Calculated properties

Q: What does DD-PBE0 on HSE06 geometries give for the Mn interstitial in zinc-blende Si$_{0.5}$Ge$_{0.5}$ (an ordered alloy, charge +2, spin 5/2, about Td symmetry, nucleus: Mn with 4 Si at 2.51 to 2.52 Å and 6 Ge at 2.83 Å, part of the defect and with the most spin)?
A: The N↑ − N↓ in the atom's Voronoi cell is 3.888 electrons.

Q: What does rev-vdW-DF2 give for an ordered monolayer of the amine C12H27N (R-NH2 → RNH2*, R = dodecyl) on adsorbate-free monoclinic ZrO$_2$(001) surface (remark: not checked against measurements; the surface may rebuild to a lower form; a small difference, which magnifies errors; at one density or more, includes a rearrangement of the surface)?
A: The differential reaction energy per molecule from 2.48 to 3.73 molecules/nm² (negative = favorable) is -2.2 eV.

Q: What does rev-vdW-DF2 give for the band of the bend of OH bonded to Si (the higher in wavenumber of 2 such; one mode per cell) at the reacting site before the step Al-O-H* + Hf(NMe2)4 → Al-O-Hf(NMe2)3* + HNMe2 (earlier: AlMe3 monomer binds at O-H and loses Me as CH4, then H2O replaces the grafted group's Me with OH, releasing CH4 (twice)) on α-cristobalite SiO$_2$(101) with a single-silanol density of 4.9 nm⁻² (simulation cell of 1.6 nm²) (remark: not checked against measurements)?
A: The surface-normal component of the infrared intensity per cell is 2.7 km/mol.

Task: estimate the LC-ωPBE-D3(BJ)/SMD//B3LYP-D4 result for the aqueous oxidation of the Si-C bond of SiF3-CH2SiH3 (a cluster model of SiC or SiCO) by H2O2 with F⁻ (3 further explicit waters, etchant at 1 mol/L, its parts already together, multistep oxidation) (remark: this method missed its lab check; no saddle was found, so a constrained structure stands in for it; in ωB97M-V/SMD it lies below a neighboring minimum, so is no barrier from that side).
Answer: ΔG‡(TS1) vs. separated reactants (Si–F formation, 25 °C) 21.1 kJ mol⁻¹

Task: estimate the r²SCAN ΔSCF on r²SCAN+rVV10 geometries result for a Br atom (bonded to Hf of the surface) of reacted HBr (split into Br (on Hf) and H (on O)) on amorphous HfO2 with 6.7 F per nm² (coverage 0.84 per nm²) (remark: its lab check passed, but had no case like this; one small patch, and a learned potential made the glass; the surface is metastable, as it has a lower form; other products may be lower).
Answer: Br 3d5/2 binding energy (referenced to the vacuum level of the adsorbate-free surface, calibrated to one measured line) 73.61 eV

Task: estimate the ωB97M-V//ωB97X-D3(BJ) result for the gas-phase dissociation Si(OMe)3(Me-amd)⁻ → Si(OMe)2(Me-amd) + OCH3⁻ (Me-amd: N,N'-dimethylacetamidinato) (remark: not checked against measurements; the ion is at best metastable; a dipole-bound anion wouldn't show in this basis).
Answer: dissociation energy (T = 0 K) 2.67 eV

Task: estimate the DD-PBE0 result for interstitial hydrogen in amorphous indium gallium zinc oxide (In:Ga:Zn = 3:1:1) (realization no. 4 of the 168-atom cell, electron chemical potential at the CBM, atomic reference ½H$_2$) (remark: a learned potential made the glass; not checked against measurements; includes a lasting rearrangement of the glass).
Answer: minimum formation energy across sites in the -1 charge state (O–H configuration with two electrons trapped nearby) 0.11 eV

Q: What does HSE06 + transition-state theory with r²SCAN prefactors give for interstitial hydrogen in amorphous indium gallium zinc oxide (In:Ga:Zn = 3:2:1) (simulation cell of 174 atoms, sample ID 5) (remark: a learned potential made the glass; the activation energy is too high, to judge by measurements)?
A: The log D (base 10, D in cm²/s) for the +1 charge state at 100 °C is -14.1.